First-principles data

[r2SCAN+U] hexagonal Cs2NaFeF6 in R-3m: vibrational free energy (50 K) = 39 meV/atom, vibrational free energy (100 K) = 35 meV/atom, vibrational free energy (200 K) = 17 meV/atom, vibrational free energy (298 K) = -11 meV/atom, vibrational free energy (600 K) = -138 meV/atom, vibrational free energy (1000 K) = -364 meV/atom
[r2SCAN+rVV10] tetragonal CaLa2Te4 in #122: vibrational free energy (50 K) = 18 meV/atom, vibrational free energy (100 K) = 11 meV/atom, vibrational free energy (200 K) = -19 meV/atom, vibrational free energy (298 K) = -59 meV/atom, vibrational free energy (600 K) = -229 meV/atom, vibrational free energy (1000 K) = -515 meV/atom
[r2SCAN+rVV10] orthorhombic C8H18BrLiN2O4 in #43: vibrational free energy (50 K) = 225 meV/atom, vibrational free energy (100 K) = 223 meV/atom, vibrational free energy (200 K) = 217 meV/atom, vibrational free energy (298 K) = 207 meV/atom, vibrational free energy (600 K) = 159 meV/atom, vibrational free energy (1000 K) = 60 meV/atom
[r2SCAN+rVV10] rhombohedral Ag2TeCl6 in #148: vibrational free energy (50 K) = 22 meV/atom, vibrational free energy (100 K) = 14 meV/atom, vibrational free energy (200 K) = -14 meV/atom, vibrational free energy (298 K) = -54 meV/atom, vibrational free energy (600 K) = -220 meV/atom, vibrational free energy (1000 K) = -499 meV/atom
[r2SCAN meta-GGA] rhombohedral Hf2Ru3Sb2 in #160: vibrational free energy (50 K) = 30 meV/atom, vibrational free energy (100 K) = 26 meV/atom, vibrational free energy (200 K) = 8 meV/atom, vibrational free energy (298 K) = -21 meV/atom, vibrational free energy (600 K) = -154 meV/atom, vibrational free energy (1000 K) = -390 meV/atom
[r2SCAN+U] γ-Fe2WO6: vibrational free energy (50 K) = 70 meV/atom, vibrational free energy (100 K) = 69 meV/atom, vibrational free energy (200 K) = 61 meV/atom, vibrational free energy (298 K) = 47 meV/atom, vibrational free energy (600 K) = -33 meV/atom, vibrational free energy (1000 K) = -194 meV/atom
[r2SCAN meta-GGA] rhombohedral AgTaWO6 in #146: vibrational free energy (50 K) = 63 meV/atom, vibrational free energy (100 K) = 60 meV/atom, vibrational free energy (200 K) = 49 meV/atom, vibrational free energy (298 K) = 29 meV/atom, vibrational free energy (600 K) = -69 meV/atom, vibrational free energy (1000 K) = -253 meV/atom
[r2SCAN meta-GGA] monoclinic CoCr2Se3S in #8: vibrational free energy (50 K) = 35 meV/atom, vibrational free energy (100 K) = 32 meV/atom, vibrational free energy (200 K) = 16 meV/atom, vibrational free energy (298 K) = -11 meV/atom, vibrational free energy (600 K) = -135 meV/atom, vibrational free energy (1000 K) = -359 meV/atom
[r2SCAN meta-GGA] Sr-åkermanite (Sr2MgSi2O7) in P-421m: vibrational free energy (50 K) = 80 meV/atom, vibrational free energy (100 K) = 78 meV/atom, vibrational free energy (200 K) = 69 meV/atom, vibrational free energy (298 K) = 54 meV/atom, vibrational free energy (600 K) = -28 meV/atom, vibrational free energy (1000 K) = -189 meV/atom
[r2SCAN+rVV10] SrSnTe2 in R-3m: vibrational free energy (50 K) = 14 meV/atom, vibrational free energy (100 K) = 5 meV/atom, vibrational free energy (200 K) = -28 meV/atom, vibrational free energy (298 K) = -73 meV/atom, vibrational free energy (600 K) = -256 meV/atom, vibrational free energy (1000 K) = -559 meV/atom
[r2SCAN meta-GGA] monoclinic Ba3Al10TiO20 in #12: vibrational free energy (50 K) = 81 meV/atom, vibrational free energy (100 K) = 80 meV/atom, vibrational free energy (200 K) = 72 meV/atom, vibrational free energy (298 K) = 59 meV/atom, vibrational free energy (600 K) = -16 meV/atom, vibrational free energy (1000 K) = -168 meV/atom
[r2SCAN+U] orthorhombic CoFeCrO4 in #74: vibrational free energy (50 K) = 70 meV/atom, vibrational free energy (100 K) = 69 meV/atom, vibrational free energy (200 K) = 63 meV/atom, vibrational free energy (298 K) = 49 meV/atom, vibrational free energy (600 K) = -27 meV/atom, vibrational free energy (1000 K) = -184 meV/atom
[r2SCAN+U] Ca5MnO6 in C2/m: vibrational free energy (50 K) = 54 meV/atom, vibrational free energy (100 K) = 53 meV/atom, vibrational free energy (200 K) = 44 meV/atom, vibrational free energy (298 K) = 27 meV/atom, vibrational free energy (600 K) = -65 meV/atom, vibrational free energy (1000 K) = -244 meV/atom
[r2SCAN+rVV10] orthorhombic BaSrMgBi2 in #36: vibrational free energy (50 K) = 17 meV/atom, vibrational free energy (100 K) = 9 meV/atom, vibrational free energy (200 K) = -22 meV/atom, vibrational free energy (298 K) = -65 meV/atom, vibrational free energy (600 K) = -240 meV/atom, vibrational free energy (1000 K) = -533 meV/atom
[r2SCAN meta-GGA] tetragonal Cs8Ta6O19 in #87: vibrational free energy (50 K) = 54 meV/atom, vibrational free energy (100 K) = 50 meV/atom, vibrational free energy (200 K) = 32 meV/atom, vibrational free energy (298 K) = 6 meV/atom, vibrational free energy (600 K) = -111 meV/atom, vibrational free energy (1000 K) = -323 meV/atom
[r2SCAN meta-GGA] In2S3 in R-3c: vibrational free energy (50 K) = 34 meV/atom, vibrational free energy (100 K) = 31 meV/atom, vibrational free energy (200 K) = 13 meV/atom, vibrational free energy (298 K) = -16 meV/atom, vibrational free energy (600 K) = -145 meV/atom, vibrational free energy (1000 K) = -375 meV/atom
[r2SCAN+rVV10] monoclinic Ca6S5 in #12: vibrational free energy (50 K) = 36 meV/atom, vibrational free energy (100 K) = 34 meV/atom, vibrational free energy (200 K) = 20 meV/atom, vibrational free energy (298 K) = -5 meV/atom, vibrational free energy (600 K) = -123 meV/atom, vibrational free energy (1000 K) = -339 meV/atom
[r2SCAN meta-GGA] monoclinic Cu2WO5 in #12: vibrational free energy (50 K) = 65 meV/atom, vibrational free energy (100 K) = 62 meV/atom, vibrational free energy (200 K) = 50 meV/atom, vibrational free energy (298 K) = 30 meV/atom, vibrational free energy (600 K) = -69 meV/atom, vibrational free energy (1000 K) = -254 meV/atom
[r2SCAN+U] cubic Co2Pd2O7 in #227: vibrational free energy (50 K) = 70 meV/atom, vibrational free energy (100 K) = 69 meV/atom, vibrational free energy (200 K) = 61 meV/atom, vibrational free energy (298 K) = 46 meV/atom, vibrational free energy (600 K) = -35 meV/atom, vibrational free energy (1000 K) = -197 meV/atom
[r2SCAN+rVV10] orthorhombic Bi2OSe2 in #36: vibrational free energy (50 K) = 26 meV/atom, vibrational free energy (100 K) = 19 meV/atom, vibrational free energy (200 K) = -7 meV/atom, vibrational free energy (298 K) = -44 meV/atom, vibrational free energy (600 K) = -200 meV/atom, vibrational free energy (1000 K) = -468 meV/atom
[r2SCAN meta-GGA] cubic Ba2GaSbO6 in #225: vibrational free energy (50 K) = 56 meV/atom, vibrational free energy (100 K) = 54 meV/atom, vibrational free energy (200 K) = 44 meV/atom, vibrational free energy (298 K) = 25 meV/atom, vibrational free energy (600 K) = -72 meV/atom, vibrational free energy (1000 K) = -256 meV/atom
[r2SCAN+rVV10] α-BeCl2 in #72: vibrational free energy (50 K) = 54 meV/atom, vibrational free energy (100 K) = 51 meV/atom, vibrational free energy (200 K) = 36 meV/atom, vibrational free energy (298 K) = 12 meV/atom, vibrational free energy (600 K) = -97 meV/atom, vibrational free energy (1000 K) = -299 meV/atom
[r2SCAN meta-GGA] rhombohedral BaZrO3 in #167: vibrational free energy (50 K) = 52 meV/atom, vibrational free energy (100 K) = 49 meV/atom, vibrational free energy (200 K) = 36 meV/atom, vibrational free energy (298 K) = 13 meV/atom, vibrational free energy (600 K) = -94 meV/atom, vibrational free energy (1000 K) = -292 meV/atom
[r2SCAN meta-GGA] wurtzite CuH: vibrational free energy (50 K) = 111 meV/atom, vibrational free energy (100 K) = 107 meV/atom, vibrational free energy (200 K) = 92 meV/atom, vibrational free energy (298 K) = 70 meV/atom, vibrational free energy (600 K) = -23 meV/atom, vibrational free energy (1000 K) = -194 meV/atom
[r2SCAN+rVV10] CsGaS3 in P21/c: vibrational free energy (50 K) = 34 meV/atom, vibrational free energy (100 K) = 28 meV/atom, vibrational free energy (200 K) = 5 meV/atom, vibrational free energy (298 K) = -28 meV/atom, vibrational free energy (600 K) = -171 meV/atom, vibrational free energy (1000 K) = -420 meV/atom
[r2SCAN+U] tetragonal CaMnTi2O6 in #105: vibrational free energy (50 K) = 65 meV/atom, vibrational free energy (100 K) = 64 meV/atom, vibrational free energy (200 K) = 56 meV/atom, vibrational free energy (298 K) = 41 meV/atom, vibrational free energy (600 K) = -43 meV/atom, vibrational free energy (1000 K) = -209 meV/atom
[r2SCAN meta-GGA] monoclinic AgSnO(PO4) in #15: vibrational free energy (50 K) = 78 meV/atom, vibrational free energy (100 K) = 76 meV/atom, vibrational free energy (200 K) = 65 meV/atom, vibrational free energy (298 K) = 47 meV/atom, vibrational free energy (600 K) = -41 meV/atom, vibrational free energy (1000 K) = -211 meV/atom
[r2SCAN+rVV10] Ba4HfS6 in R-3c: vibrational free energy (50 K) = 29 meV/atom, vibrational free energy (100 K) = 24 meV/atom, vibrational free energy (200 K) = 3 meV/atom, vibrational free energy (298 K) = -30 meV/atom, vibrational free energy (600 K) = -172 meV/atom, vibrational free energy (1000 K) = -420 meV/atom
[r2SCAN+rVV10] BiSb3Te6 in R3m: vibrational free energy (50 K) = 15 meV/atom, vibrational free energy (100 K) = 6 meV/atom, vibrational free energy (200 K) = -27 meV/atom, vibrational free energy (298 K) = -72 meV/atom, vibrational free energy (600 K) = -254 meV/atom, vibrational free energy (1000 K) = -555 meV/atom
[r2SCAN meta-GGA] trigonal Tl4V2O7 in #164: vibrational free energy (50 K) = 51 meV/atom, vibrational free energy (100 K) = 44 meV/atom, vibrational free energy (200 K) = 22 meV/atom, vibrational free energy (298 K) = -10 meV/atom, vibrational free energy (600 K) = -144 meV/atom, vibrational free energy (1000 K) = -379 meV/atom
[r2SCAN meta-GGA] monoclinic Sr2(SeO4)F2 in #15: vibrational free energy (50 K) = 59 meV/atom, vibrational free energy (100 K) = 57 meV/atom, vibrational free energy (200 K) = 44 meV/atom, vibrational free energy (298 K) = 23 meV/atom, vibrational free energy (600 K) = -79 meV/atom, vibrational free energy (1000 K) = -270 meV/atom
[r2SCAN meta-GGA] half-Heusler MgPdSb: vibrational free energy (50 K) = 27 meV/atom, vibrational free energy (100 K) = 23 meV/atom, vibrational free energy (200 K) = 2 meV/atom, vibrational free energy (298 K) = -30 meV/atom, vibrational free energy (600 K) = -172 meV/atom, vibrational free energy (1000 K) = -420 meV/atom